Calculated properties

We ran DFT (LDA) on the (1 0 0) Sc3CoC4 surface in Immm (5.1 Å thick) and found that its density of states N(E) averaged over approximately EF ± 0.2 eV is 0.843 states/eV per atom.